First-principles data

(010)-oriented β-Ga$_{2}$O$_{3}$ with a hydroxylated surface (terminal OH: 5.8 × 10¹⁴ cm⁻², bridging OH: 5.8 × 10¹⁴ cm⁻²), N atom (in C9H17N2Zr; bonded to 2 C and Zr, and to Ga of the surface) of the adsorbed product of the step O-H* + ZrCp(NMe2)3 → O-Zr(C5H5)(NMe2)2* + HNMe2, θ = 0.73 nm⁻² by r2SCAN ΔSCF on r2SCAN+rVV10 geometries (remark: not checked against measurements; the product may have lower forms) → ΔBE N 1s vs. isolated ZrCp(NMe2)3 molecule (N bonded to 2 C and Zr, 3-atom average) 0.07 eV, initial-state part of the N 1s shift (relative to N bonded to 2 C and Zr in gaseous ZrCp(NMe2)3, a mean over 3 such atoms) 1.04 eV, final-state (screening) part of the N 1s shift (relative to N bonded to 2 C and Zr in gaseous ZrCp(NMe2)3, a mean over 3 such atoms) -0.97 eV
alpha-Al2O3 (R-3c), F on O's site next to La on Al's site, charge 0, spin 1/2, about C1 symmetry, nucleus: Al with 5 O at 1.78 to 2.07 Å, 2.79 Å from the atom with the most spin by HSE06 (remark: this charge is never the stable one; the isotropic part lacks core polarization) → ²⁷Al Fermi contact coupling A$_{iso}$ 61.6 MHz, b(²⁷Al) = (A$_{∥}$ − A$_{iso}$)/2 4.97 MHz
interfacial Pt in the coincidence cell of Cu(111) on Ta-terminated trigonal Ta$_{2}$N(0001), most stable site, solute coverage 1 atom per 0.72 nm², 13:9 coincidence cell, 13.9° rotation, Ta$_{2}$N strained -1.2% and -1.2% by r2SCAN (remark: an idealized interface, with no sites tried inside the Ta2N) → smallest Pt-Cu spacing around the Pt solute 2.48 angstrom, smallest Pt-Ta spacing around the Pt solute 2.65 angstrom, atoms-in-molecules (AIM) charge of the Pt solute atom -1.09 e, platinum solute atomic volume from Voronoi analysis 13.3 Å3
In-Ga-O in the amorphous phase (In:Ga at. ratio 2:1), O atom (of a hydroxyl; neighbours In at 2.20 Å (which has 6 O), In at 2.20 Å (7 O), In at 2.48 Å (6 O); H at 0.989 Å; 0.99 Å from the defect) at interstitial H (charge +1; as a hydroxyl; nearest metals In at 2.5 Å, In at 2.6 Å, Ga at 2.6 Å, In at 3.0 Å and In at 3.3 Å) by r2SCAN (remark: such values missed their lab check; a learned potential made the glass) → ¹⁷O quadrupole coupling C_Q (eQV_zz/h) -5.07 MHz, quadrupolar asymmetry parameter η$_{Q}$ 0.53
amorphous SiO2 with 4.1 Si-CH3 per nm², one impact of a neutral 5 eV H atom, incident along the normal, aimed at a point 0.1 Å from the highest Si atom, on a line that passes 1.28 Å from H 1.7 Å above the top and 1.40 Å from C 0.8 Å above the top, slab at 0 K, at the moment of the greatest force on the projectile by r2SCAN+rVV10 on r2SCAN geometries (remark: not checked against measurements; one trajectory, not a mean; a learned potential made the glass) → E$_{pot}$ relative to the resting slab plus the isolated projectile 3.97 eV
hydroxylated ($\bar{1}$11) face of monoclinic-phase ZrO$_{2}$ bearing 4.5 bridging OH groups per square nanometer, Zr atom (in C3H9NOZr; bonded to N and O, and to 3 O of the surface) of the adsorbed product of the step (O)2Zr(NEtMe)2* + H2O → (O)2Zr(NEtMe)(OH)* + HNEtMe (earlier: Zr(NEtMe)4 binds at O-H and loses NEtMe as HNEtMe, then the grafted group loses NEtMe as HNEtMe to another O-H), θ = 0.75 nm⁻² by HSE06 ΔSCF on r2SCAN+rVV10 geometries (remark: its lab check passed, but had no case like this; the product may have lower forms; less sure for a transition metal in a compound) → Zr 3d5/2 BE shift from the substrate signal -0.73 eV
wurtzite ZnO(0001) film sandwiched between Ti-terminated TiC(111) electrodes under short-circuit conditions, 8 cation layers thick, rock-salt TiC strained to match the film, single domain by RPBE on r2SCAN+rVV10 geometries (remark: the same calculation in HSE06 missed its lab check; the electrode is strained by up to 5.7%; an interface reacted; sensitive to the k-mesh; a band edge is near the Fermi level in r2SCAN+rVV10, so carriers may spill into the film) → n-type SBH (polarization away from the interface) -1.23 eV, electron barrier height for polarization directed toward the interface 0.19 eV, hole injection barrier at the electrode from which the polarization points away 2.14 eV, φ$_{Bp}$ at the interface where P points from the film into the electrode 0.71 eV
(111) face of silicon with one hydrogen atom chemisorbed on every outermost atom, reaction Si-H* + Ta(NMe2)5 → Si-Ta(NMe2)4* + HNMe2 (ligand exchange on a hydrogen-ended surface), 1.15 nm² surface cell by r2SCAN+rVV10 (remark: not checked against measurements; a higher saddle may lie on the way) → activation energy E$_{a}$ measured from the adsorbed state 1.24 eV, transition state energy E$_{TS}$ referenced to the non-interacting reactants 0.64 eV, reverse barrier from an intermediate 0.49 eV, overall ΔE‡ including the desorption step (greatest rise from any state to any that follows it) 1.24 eV